Simulation summary

formula & symmetry & method & result \\
\hline
ScTaFe2 & P4/mmm & r²SCAN & minimum scandium–iron bond distance d_min 2.65 Å; minimum tantalum–iron bond distance d_min 2.65 Å \\
K2EuNb5O15 & Pbam & r²SCAN & minimum niobium–oxygen bond distance d_min 1.89 Å; minimum europium–oxygen bond distance d_min 2.49 Å; minimum potassium–oxygen bond distance d_min 2.82 Å \\
Ca2NiIr4Ge3 & P-4m2, tetragonal & r²SCAN & minimum iridium–germanium bond distance d_min 2.43 Å; minimum nickel–iridium bond distance d_min 2.45 Å; minimum calcium–iridium bond distance d_min 3.17 Å \\
Mg7Al10 & R-3m, rhombohedral & r²SCAN & shortest Al–Al bond length 2.61 Å; minimum magnesium–aluminum bond distance d_min 2.72 Å; shortest Mg–Mg bond length 3.07 Å \\
CaLaAgSi3 & Fmmm & r²SCAN & shortest Si–Si bond length 2.36 Å; minimum silver–silicon bond distance d_min 2.44 Å; minimum lanthanum–silicon bond distance d_min 3.18 Å; minimum calcium–silver bond distance d_min 3.24 Å \\
KZn13 & Fm-3c, cubic & r²SCAN & shortest Zn–Zn bond length 2.56 Å; minimum potassium–zinc bond distance d_min 3.53 Å \\
Ba3Mg4Ge4 & Immm & r²SCAN & shortest Ge–Ge bond length 2.64 Å; minimum magnesium–germanium bond distance d_min 2.85 Å; minimum barium–germanium bond distance d_min 3.37 Å \\
titanium monoantimonide (TiSb) & P63/mmc, hexagonal & r²SCAN & minimum titanium–antimony bond distance d_min 2.76 Å \\